## Sr2CaZn9 (C2/m, monoclinic), neutral Sr vacancy, vs. pure elements, 36 atoms/cell
DFT (PBEsol) results
defect formation energy: 1.48 eV

## Hf6VC7 (C2/m, monoclinic), neutral C vacancy (site 2 of 4), vs. pure elements, 42 atoms/cell
r2SCAN meta-GGA results
defect formation energy: 1.37 eV